Compound; Space group; System; Functional; Theoretical minimum vertical band gap [eV]
SnSi5C6; P3m1; -; GW (G₀W₀@r²SCAN); 3.481
NaPtO6I; P312, no. 149; -; HSE; 3.937
ScAlTa2O8; Imm2, no. 44; -; HSE12; 4.887
GaPbIO6; P312, no. 149; (0001)-plane biaxial strain: +1%, cell clamped out of plane; HSE; 3.379
AgPbAlTe3; Cm, no. 8; lattice fixed to that of AgCdAlTe3; r²SCAN0; 2.378
Ruddlesden–Popper Sr4Ti3O10; -; (110)-plane biaxial strain: +1.6%, cell clamped out of plane; r²SCAN; 2.521
Ba2PbF6; Immm; +0.8% biaxial strain in the (010) plane; DD-RSH-CAM; 9.327
KBi2NbO6; C2/m, no. 12; -; MGGAC; 3.595